## amorphous SiO2 with a surface OH density of 4.1 nm⁻², band of the symmetric Si-Cl stretch of Cl bonded to Si (mixed with the skeletal bend at Si bonded to two Cl, O and Si; Si-Si stretch of Si bonded to three Cl and Si; the lower in wavenumber of 2 such; one mode per cell) at the reacting site after the step O-H* + Si2Cl6 → O-Si(SiCl3)Cl2* + HCl (SiCl3 = trichlorosilyl), 1.5 nm² surface cell
DFT (PBEsol) results
remark: not checked against measurements; one small patch, and a learned potential made the glass; the product may have lower forms; less sure, as it couples to atoms that were held; rough, from few k-points
IIR per cell (in-plane, x + y): 84 km/mol